Calculated properties

- an As dangling bond (backed by two Ga and one As) near the interface of Al2O3 on As-terminated GaAs(001), 1.6 Å into the GaAs from interface 2, the lower As-terminated (001) face of GaAs against Al2O3, total charge 0, reaction: As-H + H2O → As-OH + H2: RPBE (remark: one path at one site in one model; a route with other bond changes is lower; an end point may not be fully relaxed; more than one step, with one saddle converged; a lower spin state wasn't relaxed; not checked against measurements) energy of the transition state relative to the neutral passivated site alone and H2O in the gas 2.70 eV
- a Si dangling bond (backed by two O and one Si) near the interface of SiO2 on Si0.75Ge0.25(110) strained to Si, 1.4 Å into the amorphous SiO2 from interface 1, total charge 0, reaction: Si-F + H2O → Si-OH + HF: RPBE (remark: one path at one site in one model; an end point may not be fully relaxed; more than one step, with one saddle converged; not checked against measurements) energy of the transition state relative to the neutral passivated site alone and H2O in the gas 1.72 eV